Computed values

r2SCAN run on TiVO₄ in I-4m2, +4.5% [110]/[001] shear strain finished: calculated E_gap = 0.00 eV
TPSS run on BaSrZr₂O₆ in Fm-3m, P = 16 GPa finished: electron effective mass m* = 0.46 m0
B3LYP run on Ga₅P₄As in R3m finished: calculated minimum direct band gap = 2.208 eV [experiment: GaP0.8As0.2 (alloy, F-43m): smallest direct gap = 2.44 eV (polycrystal, 1e+17 carriers per cm³, 300 K, electroreflectance)]
rev-vdW-DF2 run on Pt₅S₇Se₃ in P3m1, P3m1 configuration, 20% heteroatomic pairs finished: a = 3.641 Å, lattice constant c = 24.63 Å, density = 8.438 g/cm3, mean distance to the closest neighbouring atom = 2.443 Å
PET-OMat-S (machine-learned potential) run on Ni₄GeSi in P-6m2, P = 9 GPa finished: mean atomic volume = 10.9 Å³/atom
r2SCAN run on PdCo7 in Fmmm finished: magnetization M = 1.66 μB/atom
r2SCAN run on Ba₄PbSn₅O₁₅ in P4/mmm finished: mean atomic volume = 14.0 Å³/atom
PET-MAD-S 1.6 (machine-learned potential) run on CSi₃ in P3m1 finished: mean atomic volume = 14.5 Å³/atom
HSE06@PBE run on Ge₂SiN₄ in I-42d finished: calculated minimum direct band gap = 4.215 eV
rVV10 run on CdSnO₂ in P4mm finished: ΔHf = -1.07 eV/atom
SevenNet-l3i5 (machine-learned potential) run on Sn₄SSe₇ in C2 (remark: without LO-TO splitting) finished: highest-frequency Γ mode without LO–TO splitting = 309 cm^-1
r2SCANh run on Al4P2AsSb in Cm finished: calculated minimum direct band gap = 1.673 eV
r2SCAN+D3(BJ) run on W₄SSe₆Te in Cm finished: ΔHf = -0.58 eV/atom
MACE-MPA-0 (machine-learned potential) run on In₆PAs₅ in Cm finished: Debye temperature from elastic wave velocities = 222.2 K
PET-MAD-S 1.6 (machine-learned potential) run on Ag₂CuSn in Pm finished: ΔHf = 0.09 eV/atom
r2SCAN run on TaCd3 in Pm-3m, -1% biaxial strain in the (001) plane finished: density = 11.21 g/cm3, mean distance to the closest neighbouring atom = 2.985 Å, smallest first-neighbour distance of cadmium = 2.985 Å, distance from Cd to its farthest first-shell neighbor = 3.015 Å, (001) out-of-plane strain = 1.028 %
PET-OMAD-S (machine-learned potential) run on NbSiC₂ in R3m, +6.75% [1-100]/[11-20] shear strain finished: energy difference ΔE with respect to the unstrained lattice = 19.61 meV atom⁻¹, tangential stress = 7.763 GPa
MACE-MPA-0 (machine-learned potential) run on Li₂TaAsO₆ in R3 finished: elastic constant C44 = 127.5 GPa, νH = 0.201, polycrystalline P-wave velocity = 6.939 km/s, vt (polycrystal) = 4.247 km/s, Debye temperature from elastic wave velocities = 649.0 K
PBE run on In₂GaAlAs₄ in Pmm2, -2.4% (100) biaxial strain finished: electron effective mass m* = 0.05 m0
PBEsol run on CuPt-ordered InAlP₂, P = 2 GPa (remark: without LO-TO splitting) finished: highest-frequency Γ mode without LO–TO splitting = 431 cm^-1
GFN1-xTB (tight binding) run on Ge2Si in C2/m, +1% biaxial strain in the (001) plane, other dimensions held (remark: without LO-TO splitting) finished: highest-frequency Γ mode without LO–TO splitting = 364 cm^-1
PET-OMat-S (machine-learned potential) run on CuGaAsCl in I2₁2₁2₁, -0.8% (100) biaxial strain finished: mean atomic volume = 22.8 Å³/atom
r2SCAN run on TiRuO₄ in P-42₁m finished: bulk modulus K = 258 GPa
WC run on cubic lanthanum titanium trioxide, +1.2% (001) biaxial strain finished: calculated E_gap = 0.00 eV [experiment: unstrained LaTiO3 (orthorhombic perovskite, Pbnm, Pnma): band gap = 0.2 eV]